Simulation summary

compound  case  functional  electron affinity (EA) [eV]
β-Ge3N4  (0001) surface plane, film thickness 6.2 Å  PBEsol  5.0